DFT results

| Crystal | Functional | Remark | Result |
|---|---|---|---|
| the reaction CH3C(CH2)CH3* → CH3C(CH2)CH2* + H* on Mo(321) | harmonic transition-state theory on RPBE//rev-vdW-DF2 | - | log10 of the forward rate constant in s⁻¹ at 200 °C 9.0; log10 of the forward rate constant in s⁻¹ at 300 °C 9.6; log10 of the forward rate constant in s⁻¹ at 400 °C 10.0; log10 of the reverse rate constant in s⁻¹ at 300 °C, per site at unit coverages 2.2; log10 of the probability of reaction per surface impingement from the gas at 300 °C -0.7 |
| reaction Ir(Cp)* + O* → Ir* + cyclo[CH(O)CHCHCHCH]* on Ir(211) | harmonic transition-state theory on rev-vdW-DF2 | this method missed its lab check on barriers; the saddle is only one stage's, and another may be higher; a much lower path may exist; DFT didn't follow the whole path | log10 k_fwd (s⁻¹ per site, unit coverages) at 200 °C -11.1; log10 k_fwd (s⁻¹ per site, unit coverages) at 300 °C -7.0; log10 k_fwd (s⁻¹ per site, unit coverages) at 400 °C -4.1; log10 of the reverse rate constant in s⁻¹ at 300 °C, per site at unit coverages 1.8 |
| Ru(PF₂)(PF₃)* dissociation into Ru(PF₃)* and PF₂* on Ru(0001) | harmonic transition-state theory on RPBE//rev-vdW-DF2 | - | log10 of the forward rate constant in s⁻¹ at 200 °C 6.2; log10 of the forward rate constant in s⁻¹ at 300 °C 7.4; log10 of the forward rate constant in s⁻¹ at 400 °C 8.3 |
| surface reaction CH₃NC(CH₃)NCH₂(ads) + O(ads) → CH₃NC(CH₃)NCH(ads) + OH(ads) on Rh(111) | harmonic transition-state theory on rev-vdW-DF2 | this method missed its lab check on barriers | log10 k_fwd (s⁻¹ per site, unit coverages) at 200 °C -0.6; log10 k_fwd (s⁻¹ per site, unit coverages) at 300 °C 1.8; log10 k_fwd (s⁻¹ per site, unit coverages) at 400 °C 3.5; log10 of the reverse rate constant in s⁻¹ at 300 °C, per site at unit coverages 3.4 |